* Cu14AgGa (Amm2): r²SCAN NN Cu–Cu separation 2.50 Å, shortest Cu–Ga distance 2.56 Å, shortest Cu–Ag distance 2.57 Å
* orthorhombic Na2CaMoF8 (#47): r2SCAN+U magnetic moment 0.2 μB per atom
* Mg2PdPt (Fm-3m): r²SCAN interband imaginary permittivity ε″ at 0.5 eV 44, interband imaginary permittivity ε″ at 0.75 eV 39, interband imaginary permittivity ε″ at 1 eV 13, interband imaginary permittivity ε″ at 1.25 eV 10, interband imaginary permittivity ε″ at 1.5 eV 11, interband imaginary permittivity ε″ at 2 eV 11
* tetragonal MgRh4B4 (#137): r²SCAN average net Bader charge per Mg atom 1.69 e, average net Bader charge per Rh atom -0.39 e, average net Bader charge per B atom -0.03 e
* Cs3Hg2CdBr9 (P-3m1): r2SCAN+rVV10 DOS(EF) (with SOC) 0.04 per eV per atom
* LiBiUS4 (Imma): r2SCAN+rVV10 magnetic moment 0.0 μB per atom
* Cu6I5Cl (P3m1): r2SCAN+rVV10 average net Bader charge per Cu atom 0.39 e, average net Bader charge per I atom -0.34 e, average net Bader charge per Cl atom -0.62 e
* orthorhombic Nb5Sb (#65): r²SCAN lightness (L*) 79, a* 4, b* 5, CIELAB chroma C* 6
* monoclinic Sr2ScF7 (#14): HSE calculated Eg 9.0 eV
* hexagonal MgInGa (#189): r²SCAN interband imaginary permittivity ε″ at 0.5 eV 79, interband imaginary permittivity ε″ at 0.75 eV 82, interband imaginary permittivity ε″ at 1 eV 84, interband imaginary permittivity ε″ at 1.25 eV 78, interband imaginary permittivity ε″ at 1.5 eV 67, interband imaginary permittivity ε″ at 2 eV 32
* hexagonal Ti2Nb2GaC3 (#194): r²SCAN reflectivity (450 nm) 46 %, reflectivity (550 nm) 61 %, reflectivity (633 nm) 60 %, reflectivity (650 nm) 59 %
* monoclinic ordered Sr3Sb0.5P1.5 (#11): r2SCAN+rVV10 heat of formation -1.3 eV per atom
* tetragonal Cs2RbCr2Br7 (#139): HSE calculated smallest direct gap 0.67 eV
* monoclinic FeGa2GeO6 (#15): r2SCAN+U heat of formation -1.9 eV per atom
* Zr3RhIr2Zn3 (P-62m): r²SCAN average net Bader charge per Zr atom 1.65 e, average net Bader charge per Rh atom -1.08 e, average net Bader charge per Ir atom -1.86 e, average net Bader charge per Zn atom -0.05 e
* monoclinic C2H10F7N2Ta (#15): r2SCAN + spin-orbit coupling energy separation of the spin-split valence bands 0.00 meV, spin-splitting coefficient αVB 0.00 eV Å, CB spin splitting 0.00 meV, SOC-induced spin-splitting parameter α (conduction band) 0.00 eV Å
* tetragonal Tl2ZnSnSe4 (#121): r2SCAN+rVV10 average volume per atom 27 Å³ per atom
* rhombohedral SnSb6Te10 (#166): r2SCAN+rVV10 average volume per atom 33 Å³ per atom
* triclinic Eu3AuO6 (#2): r²SCAN size of the spin moment per europium atom with spin-orbit interaction included 5.93 μ_B, total ms (with SOC) 17.92 μB per formula unit
* orthorhombic BaCu4P2 (#65): r²SCAN shear modulus G 32.8 GPa, tensile modulus 85.9 GPa, Poisson's ratio 0.31, D_calc 6.21 g/cc, inverse volume compressibility 75.8 GPa, universal anisotropy index A^U 1.4
* tetragonal Mg3WRh4 (#123): r²SCAN reflectivity (450 nm) 51 %, reflectivity (550 nm) 55 %, reflectivity (633 nm) 60 %, reflectivity (650 nm) 61 %
* tetragonal NiIr2Pt (#99): r²SCAN Ni 3d partial density of states at the Fermi level per eV per Ni atom 0.97, Ir 5d partial density of states at the Fermi level per eV per Ir atom 0.94, Pt 5d partial density of states at the Fermi level per eV per Pt atom 0.62
* monoclinic BaBiBSe4 (#11): r2SCAN+rVV10 shifted to the HSE06 gap refractive index (589 nm, nearly ⊥ ab plane) 3.32, refractive index at 589 nm in a direction 6° from the a axis 3.54, n (E ∥ b, λ = 589 nm) 3.67
* monoclinic Ba2Mn3(SeO3)6 (#14): r2SCAN+U single-crystal elastic constant C46 1.0 GPa
* rhombohedral K3USb3Se8 (#166): r2SCAN+rVV10 electron effective mass 1.60 mₑ
* orthorhombic MgCd2S3 (#44): r2SCAN shifted to the HSE06 gap n∞ 2.17, electronic contribution to the dielectric constant 4.72, real part of the complex refractive index at 589 nm 2.28, long-wavelength refractive-index anisotropy 0.003, birefringence at 589 nm 0.003, Abbe's number 12
* rhombohedral AgCu3S3 (#148): r²SCAN unscreened Drude ħω_p 2.76 eV, unscreened plasma energy (minimum over polarisation directions) 2.15 eV, position of the lowest plasmon resonance 1.98 eV, width of the transparency window above the plasmon 0.14 eV, solar absorptivity of the opaque material 53 %, daylight transmittance of a 10 nm film 82 %
* hexagonal CsV3O6(TeO3)2 (#173): r2SCAN shifted to the HSE06 gap n∞ 2.15, electronic contribution to the dielectric constant 4.63, real part of the complex refractive index at 589 nm 2.24, long-wavelength refractive-index anisotropy 0.218, birefringence at 589 nm 0.244, Abbe's number 19
* FePtSb4 (P2/m): r²SCAN Fe 3d partial density of states at the Fermi level per eV per Fe atom 0.43, Pt 5d partial density of states at the Fermi level per eV per Pt atom 0.070, Sb 5s partial density of states at the Fermi level per eV per Sb atom 0.010, Sb 5p partial density of states at the Fermi level per eV per Sb atom 0.19
* trigonal Cs3NaPu2Br9 (#164): r2SCAN+U heat of formation -2.0 eV per atom
* tetragonal VFeCo2 (#123): r²SCAN width of the hyperbolic region 0.00 eV, average interband contribution to Im(ε) in the 800–2500 nm range 31
* monoclinic Ni4ZnAl (#12): r²SCAN bulk modulus K 188 GPa